{"formula": "Sc3C", "sg": "Immm", "xc": "PBEsol", "remark": "doubtful: it relaxed to a cell whose proportions differ from the given one's by over 8%", "incompressibility [GPa]": 77}
{"formula": "LaZnRhGe2", "sg": "I-4m2", "xc": "PBEsol", "D(E) averaged from about 0.4 eV below to about 0.4 eV above EF [states/eV per atom]": 0.535}
{"formula": "LaPtAs", "sg": "I41md", "case": "(110) surface, 7.4 Å thick", "xc": "HSE06", "calculated min. direct gap [eV]": 0.466}
{"formula": "CdZn3Se2Te2", "sg": "Amm2", "xc": "PET-OMat-S+D3(BJ) (machine-learned potential)", "modulus of rigidity (Hill average) [GPa]": 20.06, "E_Hill [GPa]": 53.18, "Poisson's ratio νH in the Hill approximation": 0.326}
{"formula": "MnFe2Co", "sg": "Pmm2", "xc": "r²SCAN", "a-axis length [Å]": 2.886, "b lattice parameter [Å]": 4.085, "c-axis lattice parameter [Å]": 8.251, "density [g/cm^3]": 7.700, "average nearest-neighbor distance [Å]": 2.444, "minimum interatomic distance [Å]": 2.384}
{"formula": "Zr2PdH2", "sg": "I4/mmm", "case": "(100) surface, 9.5 Å thick", "xc": "r2SCAN+D3(BJ)-ATM", "E_surf [J/m^2]": 2.01}
{"formula": "Cu4MnSe4", "sg": "I-42m", "case": "(001) surface, 5.6 Å thick", "xc": "r²SCAN", "average nearest-neighbor distance [Å]": 2.343, "geometric slab thickness excluding atomic radii [Å]": 5.028, "minimum interatomic distance [Å]": 2.280}
{"formula": "Ti3W3Al2", "sg": "R32", "xc": "PBEsol", "C33 [GPa]": 277.3, "C44 [GPa]": 79.03, "Poisson's ratio νH in the Hill approximation": 0.332, "longitudinal wave speed cL in a polycrystal [km s⁻¹]": 5.233, "transverse acoustic velocity vT in polycrystalline form [km s⁻¹]": 2.626, "Debye temperature (elastic) [K]": 351.9}
{"formula": "TiMo2TaS8", "sg": "P-6m2", "xc": "GFN1-xTB (tight binding)", "remark": "doubtful: it relaxed to a cell whose proportions differ from the given one's by over 8%", "D(E) averaged from about 0.4 eV below to about 0.4 eV above EF [states/eV per atom]": 0.458, "modulus of rigidity (Hill average) [GPa]": 20.05, "E_Hill [GPa]": 53.70, "C11 [GPa]": 143.5, "C12 [GPa]": 48.66, "C13 [GPa]": 14.21}
{"formula": "B2 MnPd", "case": "niobium substituting for palladium (Nb_Pd), on 1 of 16 sublattice sites", "xc": "AM05", "D(E) averaged from about 0.4 eV below to about 0.4 eV above EF [states/eV per atom]": 0.713, "spin polarization P close to the Fermi level [%]": 0.43, "total spin magnetic moment of the cell [μB]": 1.713, "largest atomic spin magnetic moment [μB]": 3.843}
{"formula": "In2Ga3P5", "sg": "I-4m2", "xc": "PBEsol", "heat of formation [eV per atom]": -0.31}
{"formula": "Y4As3Te", "sg": "Pmmm", "case": "iodine substituting for tellurium (I_Te), on 1 of 4 sublattice sites", "xc": "r2SCAN+rVV10", "D(E) averaged from about 0.4 eV below to about 0.4 eV above EF [states/eV per atom]": 0.257}